We ran ωB97X-D3(BJ) on the gas-phase silylation SiH2Cl2 + SiH2Cl2 → SiHCl2SiHCl2 + H2 and found that its Si-Si distance (new bond in the first product) is 2.32 Å, its Si-Si Mayer bond order (new bond in the first product) is 0.90, its Hirshfeld charge on the Si at the reaction site in the first product is 0.26 e, its H-H distance (new bond in the second product) is 0.76 Å and its H-H Mayer bond order (new bond in the second product) is 1.00.
We ran B3LYP-D4/C-PCM on the first transition state in the aqueous cleavage of the Si-Si bond of SiH(SiH3)2-SiH3 (a cluster model of silicon) by water (helped by H3PO4) (3 further explicit waters, etchant at 1 mol/L, associative path; at this point: Si-O forms and 2 H transfers) and found that its Si-Si distance (bond to the leaving group) is 2.519 Å, its magnitude of the imaginary frequency is 603 cm-1, its Si-O distance (forming bond) is 1.938 Å and its angle between the forming bond and the bond to the leaving group is 171 degrees.
When the first transition state in the aqueous oxidation of the Si-Si bond of SiHF-Si on an edge of a ten-atom cage cut from silicon and capped with H, as on a (100) face (a cluster model of silicon) by peracetic acid (3 further explicit waters, etchant at 1 mol/L, multistep oxidation; at this point: Si-O forms and H transfer) is calculated with B3LYP-D4/C-PCM, the Si-Si distance (bond to the leaving group) is 2.356 Å, the magnitude of the imaginary frequency is 446 cm-1, the Si-O distance (forming bond) is 2.243 Å and the angle between the forming bond and the bond to the leaving group is 82 degrees.
When the first intermediate in the aqueous cleavage of the Si-Si bond of Si(OSiH3)3-SiH3 (a cluster model of silicon under its native oxide) by HF2⁻ (3 further explicit waters, etchant at 1 mol/L, associative path; at this point: adduct) is calculated with B3LYP-D4/C-PCM, the Si-Si distance (bond to the leaving group) is 2.348 Å, the Si-F distance (new bond) is 1.802 Å and the angle between the new bond and the bond to the leaving group is 85 degrees.
When the first transition state in the aqueous oxidation of the Si-Si bond of SiF-Si under the dimer of a nine-atom cage cut from Si(100) and capped with H (a cluster model of silicon) by HO2⁻ (3 further explicit waters, etchant at 1 mol/L, multistep oxidation; at this point: Si-O forms) is calculated with B3LYP-D4/C-PCM, the Si-Si distance (bond to the leaving group) is 2.349 Å, the magnitude of the imaginary frequency is 70 cm-1, the Si-O distance (forming bond) is 2.524 Å and the angle between the forming bond and the bond to the leaving group is 74 degrees.
When aqueous SiH-Si under the dimer of a nine-atom cage cut from Si(100) and capped with H (before reaction begins at the bond denoted by the dash) is calculated with B3LYP-D4/C-PCM, the Si-Si distance (bond to the leaving group) is 2.353 Å.
We ran B3LYP-D4/C-PCM on the first intermediate in the aqueous cleavage of the Si-Si bond of SiH2-SiH2 in the ring SiH2(SiH2)3 (a cluster model of amorphous silicon) by F⁻ (3 further explicit waters, etchant at 1 mol/L, associative path; at this point: adduct) and found that its Si-Si distance (bond to the leaving group) is 2.511 Å, its Si-F distance (new bond) is 1.904 Å and its angle between the new bond and the bond to the leaving group is 174 degrees.
We ran B3LYP-D4/C-PCM on the intermediate in the aqueous cleavage of the Si-Si bond of Si(SiH3)F2-SiH3 (a cluster model of silicon) by two HF (3 further explicit waters, etchant at 1 mol/L, its parts already together, associative path; at this point: adduct) and found that its Si-Si distance (bond to the leaving group) is 2.349 Å.
When the first transition state in the aqueous cleavage of the Si-Si bond of SiH2(OH)-SiH(SiH3)2 (a cluster model of silicon) by HF (3 further explicit waters, etchant at 1 mol/L, associative path; at this point: Si-F forms and H transfer) is calculated with B3LYP-D4/C-PCM, the Si-Si distance (bond to the leaving group) is 2.344 Å, the magnitude of the imaginary frequency is 140 cm-1, the Si-F distance (forming bond) is 2.140 Å and the angle between the forming bond and the bond to the leaving group is 81 degrees.
We ran B3LYP-D4/C-PCM on the second intermediate in the aqueous cleavage of the Si-Si bond of Si(OH)3-SiH3 (a cluster model of silicon) by F⁻ (3 further explicit waters, etchant at 1 mol/L, associative path; at this point: with the bond broken and a new group on the center) and found that its Si-Si distance (bond to the leaving group) is 4.203 Å, its Si-F distance (new bond) is 1.626 Å and its angle between the new bond and the bond to the leaving group is 82 degrees.
We ran B3LYP-D4/C-PCM on the first transition state in the aqueous cleavage of the Si-Si bond of Si(OH)3-SiH3 (a cluster model of silicon) by F⁻ with NH4⁺ (3 further explicit waters, etchant at 1 mol/L, its parts already together, associative path; at this point: Si-F forms) and found that its Si-Si distance (bond to the leaving group) is 2.338 Å, its magnitude of the imaginary frequency is 46 cm-1, its Si-F distance (forming bond) is 2.640 Å and its angle between the forming bond and the bond to the leaving group is 79 degrees.
When the intermediate in the aqueous oxidation of the Si-Si bond of SiH(OH)-Si on an edge of a ten-atom cage cut from silicon and capped with H, as on a (100) face (a cluster model of silicon) by HO2⁻ (3 further explicit waters, etchant at 1 mol/L, multistep oxidation; at this point: adduct) is calculated with B3LYP-D4/C-PCM, the Si-Si distance (bond to the leaving group) is 2.384 Å.
We ran B3LYP-D4/C-PCM on the second transition state in the aqueous cleavage of the Si-Si bond of Si(SiH3)(OH)2-SiH3 (a cluster model of silicon) by OH⁻ with N(CH3)4⁺ (3 further explicit waters, etchant at 1 mol/L, its parts already together, associative path; at this point: Si-Si breaks) and found that its Si-Si distance (bond to the leaving group) is 2.951 Å and its magnitude of the imaginary frequency is 87 cm-1.
We ran B3LYP-D4/C-PCM on the first transition state in the aqueous cleavage of the Si-Si bond of SiH(OSiH3)2-SiH3 (a cluster model of silicon's native oxide) by OH⁻ (3 further explicit waters, etchant at 1 mol/L, associative path; at this point: Si-O forms and H transfer) and found that its Si-Si distance (bond to the leaving group) is 2.338 Å, its magnitude of the imaginary frequency is 692 cm-1, its Si-O distance (forming bond) is 2.621 Å and its angle between the forming bond and the bond to the leaving group is 74 degrees.
We ran B3LYP-D4/C-PCM on the second transition state in the aqueous cleavage of the Si-Si bond of Si(OH)F2-SiH3 (a cluster model of silicon) by HF (3 further explicit waters, etchant at 1 mol/L, associative path; at this point: Si-Si breaks) and found that its Si-Si distance (bond to the leaving group) is 3.187 Å and its magnitude of the imaginary frequency is 176 cm-1.
When the second intermediate in the aqueous cleavage of the Si-Si bond of SiH(SiH3)2-SiH3 (a cluster model of silicon) by water (helped by ethylenediamine) (3 further explicit waters, etchant at 1 mol/L, associative path; at this point: with the bond broken and a new group on the center) is calculated with B3LYP-D4/C-PCM, the Si-Si distance (bond to the leaving group) is 6.580 Å, the Si-O distance (new bond) is 1.623 Å and the angle between the new bond and the bond to the leaving group is 35 degrees.